Computed values

CsBr in Pm-3m (lattice fixed to that of TlBr) was studied in DFT-PBEsol, where its hole conductivity effective mass (directional harmonic mean) equals 0.701 m₀.

PbSrSSe in R3m was studied in DFT-r2SCAN, where its hole conductivity effective mass (directional harmonic mean) equals 0.392 m₀, its Voigt–Reuss–Hill shear modulus equals 29.68 GPa, its Hill-averaged Young's modulus equals 74.62 GPa, its C11 equals 87.36 GPa and its C12 equals 27.31 GPa.

Bi3SbO2S4 in Cm (at 4.5 GPa) was studied in DFT-PBEsol (remark: doubtful), where its hole conductivity effective mass (directional harmonic mean) equals 0.838 m₀.

Within DFT-PBEsol, Pb3GeO5 in P-43m is found to have a hole conductivity effective mass (directional harmonic mean) of 0.708 m₀.